Simulation summary

HSE06 predicts that the (101̄1) surface of MgZr₂ [C2/m] (8.2 Å thick layer) has a theoretical E_gap of 0.0 eV.
HSE06 predicts that the (110) surface of Ga2SiSe [I-42d] (4.0 Å film) has a theoretical E_gap of 2.0 eV.
GGA-PBEsol predicts that LiSrP [Pnma] has a theoretical E_gap of 1.1 eV.
GGA-PBEsol gives TiNiCuAl [Imm2] a theoretical E_gap of 0.0 eV.
B3LYP gives NaCu3Hg2Ge2S8 [C2] a theoretical E_gap of 1.6 eV.
TASK gives the (112̄0) surface of Li₂Ba₂SbBi [P6̄m2] (12.3 Å thick layer) a theoretical E_gap of 1.7 eV.
HSE06 predicts that PdPtNi₂GeTi [P4mm] has a theoretical E_gap of 0.0 eV.
GW (G₀W₀@r²SCAN) gives a nanosheet of ordered Zr₀.₇₅Ti₀.₂₅S₂ [R3̄m] (N = 3 layers) a theoretical E_gap of 1.7 eV.
GGA-PBEsol predicts that ordered CuCd₀.₅Hg₁.₅GaSe₄ [C2] has a theoretical E_gap of 0.0 eV.
HSE06+D3 predicts that a nanosheet of ordered GaSe₀.₅S₀.₅ [Cm] (1L) has a theoretical E_gap of 3.1 eV.
HSEsol gives a slab cut parallel to the (010) plane of Rh₃CuZn₂ (thickness ≈ 13 Å, indexed as {110} in the underlying cubic cell) a theoretical E_gap of 0.0 eV.
LDA gives Sc₂PTe₂ [R3̄m] a theoretical E_gap of 0.0 eV.